Simulation summary

Experiment gives unstrained Ni2MnIn (Fm-3m) a saturation moment per atom of 1.1 μB. PW91 gives cubic Ni2MnIn (space group Fm-3m, No. 225) ((001) biaxial strain, ε_∥ = -2.4%, ε_⊥ = 0) a net magnetic moment μ of 1.1 μ_B/atom.